DFT results

Within PBEsol on rescaled r2SCAN geometries, a free-standing 1.17 nm thick (110) film of Ta (Im-3m) (5 atomic layers, 300 K, current along [1-1-1]) (remark: not checked against measurements) is found to have a conductance per unit width in the ballistic limit (Fermi energy shifted by -0.2 eV) of 22.9 G₀/nm, a conductance per unit width in the ballistic limit (Fermi energy shifted by -0.1 eV) of 20.7 G₀/nm, a conductance per unit width in the ballistic limit (Fermi energy shifted by +0.1 eV) of 19.5 G₀/nm and a conductance per unit width in the ballistic limit (Fermi energy shifted by +0.2 eV) of 19.3 G₀/nm.

A suspended (111)-oriented film, 0.61 nm in thickness, of CoSi₂ (No. 225) (slab of 6 atomic planes cleaved to leave Si 0.77 Å above the underlying Co plane on each face, conduction along [10-1] at 300 K) was studied in RPBE on rescaled r2SCAN geometries (remark: not checked against measurements), where its conductance per unit width in the ballistic limit equals 8.28 G₀/nm, its Sharvin conductance per unit area equals 1.03 ×10¹⁵ S/m², its ballistic conductance per unit area relative to bulk equals 1.32 and its conductivity normalised by its bulk value at the same constant τ equals 1.06.

Within DFT-r2SCAN, a suspended (110)-oriented film, 1.13 nm in thickness, of Al (No. 225) (8 monolayers, 300 K, transport along [001]) (remark: not checked against measurements) is found to have a conductance per unit width in the ballistic limit of 18.7 G₀/nm, a Sharvin conductance per unit area of 1.28 ×10¹⁵ S/m², a ballistic conductance per unit area relative to bulk of 0.868 and a conductivity normalised by its bulk value at the same constant τ of 0.748.

Within DFT-r2SCAN, a suspended (111)-oriented film, 0.22 nm in thickness, of Rh (No. 225) (1 monolayer, 300 K, transport along [1-21]) (remark: not checked against measurements; magnetic here, unlike the bulk, perhaps spuriously) is found to have a conductance per unit width in the ballistic limit of 9.07 G₀/nm, a Sharvin conductance per unit area of 3.20 ×10¹⁵ S/m², a ballistic conductance per unit area relative to bulk of 1.39, a conductivity normalised by its bulk value at the same constant τ of 1.48 and a majority-spin fraction of the ballistic conductance of 29 %.

A suspended (111)-oriented film, 3.11 nm in thickness, of Ir (No. 225) (14 monolayers, 300 K, transport along [1-21]) was studied in DFT-r2SCAN (remark: not checked against measurements), where its conductance per unit width in the ballistic limit (Fermi energy shifted by -0.2 eV) equals 68.3 G₀/nm, its conductance per unit width in the ballistic limit (Fermi energy shifted by -0.1 eV) equals 67.8 G₀/nm, its conductance per unit width in the ballistic limit (Fermi energy shifted by +0.1 eV) equals 67.4 G₀/nm and its conductance per unit width in the ballistic limit (Fermi energy shifted by +0.2 eV) equals 65.9 G₀/nm.

Within DFT-r2SCAN, a suspended (0001)-oriented film, 1.11 nm in thickness, of MoP (No. 187) (thickness 7 atomic layers, two P-terminated surfaces, T = 300 K, I ∥ [11-20]) (remark: not checked against measurements; very sensitive to the Fermi level) is found to have a conductance per unit width in the ballistic limit (Fermi energy shifted by -0.2 eV) of 8.14 G₀/nm, a conductance per unit width in the ballistic limit (Fermi energy shifted by -0.1 eV) of 4.47 G₀/nm, a conductance per unit width in the ballistic limit (Fermi energy shifted by +0.1 eV) of 5.67 G₀/nm and a conductance per unit width in the ballistic limit (Fermi energy shifted by +0.2 eV) of 8.16 G₀/nm.

A suspended (111)-oriented film, 0.46 nm in thickness, of W (No. 229) (5 monolayers, 300 K, transport along [10-1]) was studied in PBEsol on rescaled r2SCAN geometries (remark: not checked against measurements; very sensitive to the Fermi level), where its conductance per unit width in the ballistic limit (Fermi energy shifted by -0.2 eV) equals 4.69 G₀/nm, its conductance per unit width in the ballistic limit (Fermi energy shifted by -0.1 eV) equals 4.41 G₀/nm, its conductance per unit width in the ballistic limit (Fermi energy shifted by +0.1 eV) equals 1.43 G₀/nm and its conductance per unit width in the ballistic limit (Fermi energy shifted by +0.2 eV) equals 2.45 G₀/nm.

Within PBEsol + non-self-consistent spin-orbit coupling, a suspended (110)-oriented film, 0.69 nm in thickness, of Pt (No. 225) (5 monolayers, 300 K, transport along [1-10]) (remark: not checked against measurements) is found to have a conductance per unit width in the ballistic limit of 13.0 G₀/nm, a Sharvin conductance per unit area of 1.45 ×10¹⁵ S/m², a ballistic conductance per unit area relative to bulk of 0.825 and a conductivity normalised by its bulk value at the same constant τ of 0.616.